Computed values

r2SCAN with HSE06 band edges predicts that Bi on C's site in 3C-SiC in F-43m (with the pure elements as reservoirs) (remark: not converged with the cell's size; not checked against measurements) has a defect formation enthalpy with the Fermi energy at midgap of 8.39 eV and an equilibrium charge state for a mid-gap Fermi level of 1 e.
HSE06 on r2SCAN+rVV10 geometries predicts that an unsupported 5-cation-layer slab model of the rutile (P42/mnm) GeO₂ (100) surface (nothing adsorbed on either face) (remark: not checked against measurements; the k-mesh can miss a band edge) has an ionization energy averaged over both surfaces of 9.72 eV, an electron affinity averaged over both surfaces of 5.62 eV and a calculated E_gap (counting any surface states) of 4.10 eV.
DLPNO-CCSD(T)/CBS//B3LYP-D4 plus ωB97M-V/SMD solvation predicts that the aqueous-phase reaction of HF, aided by H₃O⁺, with the silicon nitride model compound Si(NHSiH₃)₂(NH₂)-NH₂ to break the Si–N bond (3 extra explicit H2O, [preassociated etchant] = 1 M, associative mechanism) (remark: this method missed its lab check; in ωB97M-V/SMD it lies below a neighboring minimum, so is no barrier from that side) has a Gibbs free energy of TS2 (2 H transfers) relative to the separated reactants at 25 °C of -57.7 kJ/mol.
rev-vdW-DF2 predicts that P in place of one Al atom in the top plane of the Al-terminated Al3Ti(110) surface has a P height above the topmost atoms of the clean surface of -0.28 Å, a deviation of the phosphorus atom from the regular lattice position of 0.28 Å, a shortest d(P–Al) of 2.43 Å, a shortest d(P–Ti) of 2.63 Å, a Bader charge on P of -1.76 e and a maximum displacement of the host atoms of 0.09 Å.
rev-vdW-DF2//r2SCAN+rVV10 predicts that the reaction SiH4(g) + H* → SiH3* + H2(g) (exchange with a surface group; the molecule's Si atom gives one of its own H atoms to the leaving group, and takes the surface's) at a surface Si atom that is rebonded to a step on H-covered Si(001)-2×1 with rebonded SB steps (4.73 nm² cell) (remark: not checked against measurements) has a ΔE_ads before reaction (negative if bound) of -0.20 eV, a net reaction energy including product desorption, from separated reactants to separated products of -0.21 eV, a reaction energy from separated reactants to adsorbed products, before desorption of -0.27 eV and a product desorption energy of 0.06 eV.
r2SCAN+rVV10 gives a surface Si atom (bonded to O and 2 C, and to F of the adsorbate; 1.3 Å below the adsorbate-free surface's top heavy atom) beside reacted NF3 (split into CH3F2N (with CH3 from the slab, with no bond to the surface) and F (on Si)) on silylated SiO₂ (α-cristobalite, (101) face) with 2.4 –OSi(CH₃)₃ and 2.4 residual OH per nm² (0.61 nm⁻² coverage) (remark: one of several forms of this termination; other products may be lower) a Si–O bond length of 1.65 Å, a minimum Si–C bond length of 1.84 Å, a largest bonded Si–C distance of 1.85 Å and a surface–adsorbate Si–F bond length of 1.60 Å.
transition-state theory on HSE06-D3(BJ)//r2SCAN+rVV10 predicts that the reaction GeH4 → GeH3* + H* (with the H going to the surface's O) on OH-terminated amorphous Al₂O₃ (7.2 OH nm⁻²) (1.11 nm² surface unit cell, gas-phase pressure of 10 Pa) (remark: r2SCAN+rVV10 missed its lab check on sticking probabilities; includes a surface proton's move; one patch of a glass that a learned potential made; the product can fall back, so it assumes a further step that takes 1 s; the slab has a lower form; with estimated vibrations) has a lg(r_net / s⁻¹) per site, competing pathways excluded, T = 150 °C of -12.5, a lg(r_net / s⁻¹) per site, competing pathways excluded, T = 250 °C of -12.4, a lg(r_net / s⁻¹) per site, competing pathways excluded, T = 350 °C of -12.2 and a lg(r_net / s⁻¹) per site, competing pathways excluded, T = 450 °C of -12.1.
scalar-relativistic r2SCAN gives a single gas-phase pair of neutral K and Mn atoms (lowest electronic state found, relative to the separated-atom limit) (remark: not checked against measurements) an E_int at R = 0.2 Å of 9060.1 eV, an E_int at R = 0.25 Å of 5669.8 eV, an E_int at R = 0.3 Å of 3702.7 eV, an E_int at R = 0.35 Å of 2490.9 eV, an E_int at R = 0.4 Å of 1730.6 eV and an E_int at R = 0.45 Å of 1246.0 eV.
r2SCAN ΔSCF on HSE06 geometries predicts that a Zr atom (bonded to 6 O at 2.03 to 2.23 Å; 2.5 Å from the defect's centre; 1.0 Å into the orthorhombic Hf0.5Zr0.5O2 from the interface) at an O vacancy (charge 0; 0.3 Å into the orthorhombic Hf0.5Zr0.5O2 from the interface) in a stack of orthorhombic Hf0.5Zr0.5O2(100) on amorphous SiO2 (remark: atoms' shifts narrowly missed their lab check; one small model of the interface; the alloy is an ordered stand-in) has a XPS binding-energy shift of Zr 3d from the same atom's defect-free value of -0.33 eV.
RPBE gives interstitial O at the coincidence interface of Si-terminated CoSi2(111) with β-Si3N4(0001) (interfacial solute density of one atom per 0.49 nm², 4:1 surface cells in coincidence at 0°, Si₃N₄ side strained by -1.2% and -1.2%) (remark: not checked against measurements; an idealized interface, with no sites tried inside the Si3N4) a segregation energy at the most stable site, relative to an interstitial site in bulk CoSi₂ (negative = favourable) of -2.17 eV.
RPBE//r2SCAN+rVV10 predicts that the ligand transfer F* + SiHCl(CH3)2 → Cl* + SiHF(CH3)2, which hands Cl to a top Mg atom (originally bonded to 5 F) on MgF₂ (110) (surface area of 1.58 nm² per cell) (remark: r2SCAN+rVV10 missed its lab check on barriers; the ligand ends on another atom) has an overall activation energy with desorption included, taken as the largest climb from any state to a later one of 0.91 eV.
r2SCAN predicts that an O atom (bonded to 1 In, 1 Ga and 1 Zn at 1.83 to 2.17 Å) in amorphous InGaZnO4 (cooled at 270 K/ps) (defect-free, quenched sample 1) (remark: such values missed their lab check; a learned potential made the glass) has a ¹⁷O quadrupolar coupling constant C_Q of 3.74 MHz and a ηQ of 0.43.
r2SCAN predicts that Bᵢ diffusion in Ti in P6₃/mmc (highest saddle point for diffusion in the (001) plane, B coordinated by 6 Ti) has a lower vibrational energy ħω of B perpendicular to the migration path (host atoms fixed) of 63 meV and an energy ħω of the higher of the two B modes transverse to the diffusion path (frozen lattice) of 81 meV.
one-shot HSE06 on r2SCAN+rVV10 orbitals and geometries gives a substrate-free HfO₂ film with a thickness of 8 cation layers, cut parallel to the (100) plane of the polar Pca21 crystal (polar axis: c, adsorbates: none) (remark: not checked against measurements; the k-mesh can miss a band edge) an Eea relative to the bulk conduction-band edge (mean of both sides) of 2.55 eV.
B2GP-PLYP-D3(BJ)//ωB97X-D3(BJ) gives the reaction OsO₃F₂(g) + e⁻ → OsO₂F₂⁺(g) + O(g) + 2e⁻ (remark: not checked against measurements) a reaction threshold energy from thermochemistry at 0 K of 14.27 eV.
scalar-relativistic CCSD(T) predicts that an isolated pair of neutral Si and Cr atoms (lowest electronic state found, relative to the separate atoms) (remark: not checked against measurements) has an E_int at R = 1.1 Å of 39.79 eV, an E_int at R = 1.2 Å of 25.06 eV, an E_int at R = 1.3 Å of 15.78 eV, an E_int at R = 1.4 Å of 9.849 eV, an E_int at R = 1.5 Å of 5.946 eV and an E_int at R = 1.6 Å of 3.327 eV.
r2SCAN+rVV10 gives tetragonal (P42/nmc) ZrO2 with Cd on 6.25% of the cation sites and compensating vacancies on 3.12% of the O sites (stress-free, one quasi-random Zr30Cd2O62 cell) (remark: not checked against measurements) a mean electronic dielectric constant of 5.04.
r2SCAN+rVV10 predicts that P21/c-phase ZrO₂ with 12.5% of cation sites Al, 6.25% of cation sites Ti and 3.12% of O sites vacant to compensate charge (σ = 0, single SQS configuration, Zr₂₆Al₄Ti₂O₆₂) has a density ρ of 5.408 g/cm³ and an effective polar optical phonon frequency of 337 1/cm.
r2SCAN gives Ge on the Ga site next to O on the N site (Ge_Ga–O_N) in alpha-GaN (charge 0, atom: Ga with 1 O at 1.89 Å and 3 N at 1.94 to 1.95 Å, 1.9 Å from the defect) a ground-state Bader charge of Ga of 1.66 e and a Bader charge difference Δq of Ga (defective minus pristine crystal) of 0.05 e.
r2SCAN predicts that an O atom (bonded to 2 In and 2 Zn at 1.91 to 2.25 Å) in amorphous oxide with a metal composition of In:Ga:Zn = 5:1:3 (melt-quench model no. 4, without defects) (remark: such values missed their lab check; a learned potential made the glass) has a ¹⁷O quadrupolar coupling constant C_Q of -2.37 MHz and a ηQ of 0.81.
r2SCAN predicts that a Si dangling bond (backed by three Si, a centre of the Pb family) near the interface of Si4O5N2 on Si(001) (0.9 Å into the Si from interface 1, total charge -1, reaction: Si-H + H in a bond of the channel → bare Si + H2) (remark: one path at one site in one model; the bonds that change differ from those named; the same calculation in HSE06 missed its lab check) has an energy of the initial state relative to the neutral dangling bond alone, H2 in the gas and an electron at the conduction edge of Si of 0.22 eV, an energy of the transition state relative to the neutral dangling bond alone, H2 in the gas and an electron at the conduction edge of Si of 0.86 eV and an energy of the final state relative to the neutral dangling bond alone, H2 in the gas and an electron at the conduction edge of Si of 0.64 eV.
r2SCAN-D4//ωB97X-D3(BJ) gives the gas-phase dissociative electron attachment e⁻ + Cu(NEt2) → Cu⁻ + NEt2 (remark: not checked against measurements) a reaction threshold energy from thermochemistry at 0 K of 0.76 eV.
rev-vdW-DF2 gives W on Zr(0001) in pseudomorphic registry (remark: the same calculation in r2SCAN+rVV10 missed its lab check on wetting) a ΔEf (ML 1) per atom vs. unstrained bulk metal, negative for wetting of 1.62 eV, a layer 2 addition energy per atom, relative to the equilibrium bulk metal of 0.22 eV, a layer 3 addition energy per atom, relative to the equilibrium bulk metal of 1.00 eV, an excess surface energy of the monolayer-covered substrate over the bare substrate, bulk-metal reference of 2.91 J/m^2, a cohesive energy per atom of the first monolayer on the substrate, including film–substrate bonding, vs. free atoms (positive = bound) of 7.11 eV and an energy per atom to bury the first monolayer beneath the top substrate layer of -0.98 eV.
r2SCAN predicts that interstitial H in non-crystalline In-Zn oxide of metal ratio In:Zn = 1:1 (-1 charge state, H coordinated to two Zn (1.69, 1.84 Å) and one In (2.20 Å), nearest O 2.67 Å from H) (remark: a learned potential made the glass; this method's wavenumbers just missed their lab check) has an ω_max of H (harmonic) of 1402 1/cm and a Bader charge of H of -0.48 e.
HSE06 (partly with r2SCAN force constants) + T-matrix and Boltzmann transport gives a substitutional Cu atom (Cu_C) in diamond (C) (defect density 1e20 cm-3, -1 charge state, 2 unpaired spins, electron-phonon scattering not included) (remark: the same calculation in r2SCAN missed its lab check on dopants that give free carriers; leaves out scattering by the defect's spin or reorientation; rough, as its spin state depends on the k-points) a mean phonon-defect scattering rate at 4 THz (force-constant perturbation only) of 2.0 ns⁻¹, a mean phonon-defect scattering rate at 6 THz (force-constant perturbation only) of 15 ns⁻¹, a mean phonon-defect scattering rate at 8 THz (force-constant perturbation only) of 84 ns⁻¹, a mean phonon-defect scattering rate at 12 THz (force-constant perturbation only) of 280 ns⁻¹, a mean phonon-defect scattering rate at 16 THz (force-constant perturbation only) of 200 ns⁻¹ and a mean phonon-defect scattering rate at 24 THz (force-constant perturbation only) of 110 ns⁻¹.
DD-PBE0 + transition-state theory with r2SCAN prefactors gives a-In-Ga-Zn-O (In:Ga:Zn = 10:1:1) containing an H_i defect (177-atom cell, configuration 2) (remark: a learned potential made the glass; the activation energy is too high, to judge by measurements) a base-10 logarithm of the defect diffusivity in cm²/s at 100 °C in the +1 charge state of -21.8, a base-10 logarithm of the defect diffusivity in cm²/s at 200 °C in the +1 charge state of -17.1, a base-10 logarithm of the defect diffusivity in cm²/s at 300 °C in the +1 charge state of -14.0 and a base-10 logarithm of the defect diffusivity in cm²/s at 400 °C in the +1 charge state of -11.9.
rev-vdW-DF2//r2SCAN+rVV10 gives the reaction MoCp2H2 → C10H11Mo* + H* (by C-H scission; MoCp2H2 = bis(cyclopentadienyl)dihydridomolybdenum) at a full inhibitor layer of acetylacetone (enol) (bound by Hacac → C5H7O2* + ½ H2; 3.3 per nm²), less one molecule per cell, on clean (110) surface of molybdenum (A = 1.54 nm² per cell) (remark: not checked against measurements) a reaction energy before product desorption, relative to the separated reactants of 1.02 eV.
r2SCAN+rVV10 gives a free-standing (111) film of 5 cation layers cut from cubic P-43m ZrO2 (at +1.5% biaxial strain, bare, held to its symmetry) (remark: not checked against measurements; keeps its phase only while its symmetry is held) a surface energy σ (mean of both faces, relative to the equally strained crystal) of 1.50 J/m^2, an E_rel (ref. bulk m-phase, P21/c, at zero strain) of 537.2 meV per cation, a relative energy (vs. this slab's lowest-energy structure found) of 25 meV per cation and an absolute vacuum-level difference between the two surfaces of 0.08 eV.
PBEsol on r2SCAN geometries gives substitutional Cu on the W site at the maximum of the generalized stacking fault energy (GSFE) curve for 1/2[11̄1] slip on the (110) plane in W in Im3̄m (remark: not checked against measurements; the reference site may not be converged) a segregation energy at the site closest to the fault plane (negative = bound) of -0.827 eV.
B3LYP-D4/C-PCM with no outer waters gives aqueous [Pd(C2H3N3)(H2O)3]²⁺ (square planar, singlet, ligand bound by 1 ring N, protonated at ring N; ligand, in any protonation state: 1,2,4-triazole) a Pd–N(ring) distance of 1.982 Å, a r_min(Pd–O_water) of 2.043 Å and a longest Pd–O(H2O) bond of 2.071 Å.
transition-state theory on HSE06-D3(BJ)//r2SCAN+rVV10 gives the etch step (*Si)GeF3 + HF(g) + H2O(g) → *SiH + GeF4(g) + H2O(g) (HF breaking the last Ge-Si back bond, with H2O as the proton's relay; once the site has reacted with 2 HF) on Si₀.₅Ge₀.₅(100)-(2×1) surface, each dimer atom capped by one H (1.22 nm² cell, Ge site starting with 1.72, 1.74 and 1.74 Å bonds to F and one 2.39 Å bond to Si) (remark: r2SCAN+rVV10 missed its lab check on barriers; one random arrangement of the alloy) a log10 of the rate coefficient in s⁻¹ for crossing the activation barrier from the adsorbed state, 25 °C of -24.3, a log10 of the rate coefficient in s⁻¹ for crossing the activation barrier from the adsorbed state, 250 °C of -9.1 and a log10 of the rate coefficient in s⁻¹ for crossing the activation barrier from the adsorbed state, 600 °C of -0.9.
r2SCAN+rVV10//rev-vdW-DF2 gives the reaction Ir(MeCp)(chd)(g) + 15/2 H2(g) → Ir(s) + C6H6(g) + 6 CH4(g) (chd: 1,3-cyclohexadiene) (remark: this method missed its lab check, putting depositions too far uphill) a ΔE_elec of reaction of -7.93 eV, a ΔG_rxn (200 °C, each gas at 1 bar) of -6.48 eV, a ΔG_rxn (300 °C, each gas at 1 bar) of -6.39 eV and a ΔG_rxn (400 °C, each gas at 1 bar) of -6.28 eV.